{"formula": "Au₄Cs₅I", "sg": "P4/mmm, No. 123", "xc": "r2SCAN shifted to the HSE06 gap", "theoretical absorption threshold measured from the band-gap energy [eV]": 0.66, "direct-transition absorption onset at α = 10 × 10⁴ cm⁻¹ [eV]": 2.54, "absorption coefficient at 589 nm from direct transitions [per μm]": 0.00, "ideal solar cell efficiency η (thickness L = 0.5 μm, direct absorption) [%]": 11.7}
{"formula": "BiSeBr", "sg": "P63mc", "xc": "r2SCAN+rVV10 shifted to the HSE06 gap", "theoretical absorption threshold measured from the band-gap energy [eV]": 0.10, "direct-transition absorption onset at α = 10 × 10⁴ cm⁻¹ [eV]": 2.73, "absorption coefficient at 589 nm from direct transitions [per μm]": 1.8, "ideal solar cell efficiency η (thickness L = 0.5 μm, direct absorption) [%]": 21.6}